Calculated properties

PBE0 gives Ag2LuGaSe4 in I-4 (remark: without LO-TO splitting) a maximum zone-center phonon frequency (no LO-TO splitting) of 238 cm^-1.
r2SCAN predicts that HZnOF in Pnma (under +1.5% shear between [100] and [010]) (remark: without LO-TO splitting) has a maximum zone-center phonon frequency (no LO-TO splitting) of 3689 cm^-1.
PBEsol predicts that ScAu4Al in F-43m (remark: without LO-TO splitting) has a maximum zone-center phonon frequency (no LO-TO splitting) of 253 cm^-1.
PBEsol gives SnPbAuBr7 in P1 (remark: without LO-TO splitting) a maximum zone-center phonon frequency (no LO-TO splitting) of 241 cm^-1.
MACE-MPA-0 (machine-learned potential) predicts that Ag5Sn2 in P4/mmm (remark: without LO-TO splitting) has a maximum zone-center phonon frequency (no LO-TO splitting) of 139 cm^-1.
PBEsol predicts that YSc5Al4 in P4/mmm (remark: without LO-TO splitting) has a maximum zone-center phonon frequency (no LO-TO splitting) of 289 cm^-1.
PBEsol predicts that Mn2FeZn in P4/mmm (remark: without LO-TO splitting) has a maximum zone-center phonon frequency (no LO-TO splitting) of 329 cm^-1.
HSE06 gives Ba2AgGa in R3m (remark: without LO-TO splitting) a maximum zone-center phonon frequency (no LO-TO splitting) of 136 cm^-1.
HSE06 predicts that V2Al in I4/mmm (remark: without LO-TO splitting) has a maximum zone-center phonon frequency (no LO-TO splitting) of 355 cm^-1.
PET-OMAD-S (machine-learned potential) gives ScCuSnS3 in P21/m (remark: without LO-TO splitting) a maximum zone-center phonon frequency (no LO-TO splitting) of 305 cm^-1.
r2SCAN gives AgNi2AlO4 in I-42m (remark: doubtful: the cells may differ in a second way, such as a distortion that only some of them made, so their differences needn't come from the stated change; without LO-TO splitting) a maximum zone-center phonon frequency (no LO-TO splitting) of 703 cm^-1.
rVV10 predicts that ordered Sn0.25Ge0.75O in Pm (remark: without LO-TO splitting) has a maximum zone-center phonon frequency (no LO-TO splitting) of 616 cm^-1.